Computed values

TiWS2Te2 in P-6m2 | rVV10 | min. optical phonon freq. at Γ (imag. as negative) 30.01 1/cm
CaScLiS3 in #12 | r2SCAN | min. optical phonon freq. at Γ (imag. as negative) 97.20 1/cm | ε∞ (isotropic average) 5.874 | static refractive index n(0) averaged over directions 2.424
β-tellurium trioxide, +0.8% biaxial strain in the (10-10) plane | PBEsol | min. optical phonon freq. at Γ (imag. as negative) 193.5 1/cm | ε∞ (isotropic average) 5.415 | static refractive index n(0) averaged over directions 2.327
Ti2MnVPt4 in #65 | HSE06 | min. optical phonon freq. at Γ (imag. as negative) 86.54 1/cm
Sc2N in #164 | AM05 | min. optical phonon freq. at Γ (imag. as negative) 211.4 1/cm
rock salt scandium monosulfide, +3.6% uniaxial strain along [110], other dimensions held | HSEsol | min. optical phonon freq. at Γ (imag. as negative) 304.2 1/cm
Ga4PAsSb2 in #25, +0.75% uniaxial strain along [010] | vdW-DF3-opt2 | min. optical phonon freq. at Γ (imag. as negative) 55.69 1/cm
Cu2NiPt in #123 | HSE06 | min. optical phonon freq. at Γ (imag. as negative) 137.6 1/cm
Mn2CoGa in #216 | SevenNet-l3i5 (machine-learned potential) | min. optical phonon freq. at Γ (imag. as negative) 18.59 1/cm
MgCd4O5 in #87, +1% biaxial strain in the (100) plane | r2SCAN | min. optical phonon freq. at Γ (imag. as negative) 41.42 1/cm
rhombohedral perovskite potassium niobate, +2% biaxial strain in the (11-20) plane, other dimensions held | r²SCAN+D3(BJ) | min. optical phonon freq. at Γ (imag. as negative) 168.4 1/cm | ε∞ (isotropic average) 4.666 | static refractive index n(0) averaged over directions 2.160 [expt.: unstrained KNbO3 (Amm2): electronic permittivity 4.5 (single crystal, at 1060 nm, square of refractive index at 1.06 um), refractive index 2.3]
SrLaAu2P2 in #164, -1.2% uniaxial strain along [11-20] | PET-OMAD-S (machine-learned potential) | min. optical phonon freq. at Γ (imag. as negative) 64.47 1/cm